Calculated properties

ωB97M-V//r2SCAN+rVV10 gives the reaction N-H* + HfCl4 → N-HfCl3* + HCl at a full inhibitor layer of aniline (bound by aniline + NH2* → C6H6N* + NH3; 3.8 per nm²), less one molecule per cell, on aminated (001) surface of monoclinic HfO2 with bridging NH2 and OH densities of 3.8 and 3.8 nm⁻², respectively (1.06 nm² periodic slab model) (remark: not checked against measurements; the slab has a lower form) an energy of the transition state with respect to the separated reactants of -0.98 eV, a reaction barrier from the adsorbed state of 1.39 eV, a change in transition-state energy due to the inhibitor (inhibited − uninhibited, most favorable site on each) of 0.09 eV, a final-state energy with products adsorbed, relative to reactants at infinite separation of -1.45 eV and a reaction energy including product desorption, relative to the separated reactants of -1.03 eV.